Computed values

We ran r²SCAN+U, at 0 K, by one route on AgF6FeK2 [Fm-3m] and found that its spontaneous polarisation is 0.0 μC/cm².

We ran optB86b-vdW, at 0 K, by one route on Br5K2NbO [Imm2] and found that its spontaneous polarisation is 14.6 μC/cm².

We ran r²SCAN+rVV10, at 0 K, by one route on BrFNbO [Imm2] and found that its spontaneous polarisation is 25.0 μC/cm².

When CrO(OH) [Cmc21] is calculated with r²SCAN+rVV10, at 0 K, by one route, the spontaneous polarisation is 21.2 μC/cm².

We ran r²SCAN, at 0 K, by one route on GaLi3O5Si [Pna21] and found that its spontaneous polarisation is 86.9 μC/cm².

When bismuth orthoborate [R3m] is calculated with r²SCAN, at 0 K, by one route, the spontaneous polarisation is 18.6 μC/cm².

We ran r²SCAN+rVV10, at 0 K, by one route on MoO3·H2O [C2] and found that its spontaneous polarisation is 36.1 μC/cm².

When sulfuric acid [C2/c] is calculated with r²SCAN+D4, at 0 K, by one route, the spontaneous polarisation is 0.0 μC/cm².

When NbOBrCl [C2] is calculated with vdW-DF-cx, at 0 K, by one route, the spontaneous polarisation is 20.3 μC/cm².

When NbO6ScZn2 [R3] is calculated with r²SCAN, at 0 K, by one route, the spontaneous polarisation is 69.7 μC/cm².

When sodium bismuth titanate [Amm2] is calculated with r²SCAN, at 0 K, by one route, the spontaneous polarisation is 92.0 μC/cm². Experiment gives Bi0.5Na0.5TiO3 (alloy, rhombohedral perovskite, R3c) a spontaneous polarisation of 40 μC/cm² (298 K, approximate).

When LiFe2NbO6 [R3] is calculated with r²SCAN+U, at 0 K, by one route, the spontaneous polarisation is 119.4 μC/cm².

When calcium bromide chloride [Pnma] is calculated with r²SCAN+rVV10, at 0 K, by one route, the spontaneous polarisation is 0.0 μC/cm².

When sodium hexafluoroyttrate [Pna21] is calculated with r²SCAN, at 0 K, by one route, the spontaneous polarisation is 39.9 μC/cm².

We ran r²SCAN+U, at 0 K, by one route on FeLiO6Ti2 [R3] and found that its spontaneous polarisation is 99.4 μC/cm².

When INbO2 [Ama2] is calculated with r²SCAN+rVV10, at 0 K, by one route, the spontaneous polarisation is 33.9 μC/cm².

We ran r²SCAN+rVV10, at 0 K, by one route on BiMgNa [P4/nmm] and found that its spontaneous polarisation is 0.0 μC/cm².

We ran rev-vdW-DF2, at 0 K, by one route on phosphorus triiodide [P63cm] and found that its spontaneous polarisation is 48.4 μC/cm².

When lithium antimonate [R3c] is calculated with r²SCAN+rVV10, at 0 K, by one route, the spontaneous polarisation is 34.6 μC/cm².

We ran r²SCAN+D4, at 0 K, by one route on hydrogen peroxide [P41212] and found that its spontaneous polarisation is 0.0 μC/cm².

We ran r²SCAN+D4, at 0 K, by one route on Cd5H2O6 [P-3m1] and found that its spontaneous polarisation is 0.0 μC/cm².

We ran r²SCAN+rVV10, at 0 K, by one route on Ag2K2SnTe4 [Fmm2] and found that its spontaneous polarisation is 7.7 μC/cm².

When ScO(OH) [R3m] is calculated with r²SCAN, at 0 K, by one route, the spontaneous polarisation is 47.0 μC/cm².

When Ge5I2Te4 [Cm] is calculated with optB88-vdW, at 0 K, by one route, the spontaneous polarisation is 42.8 μC/cm².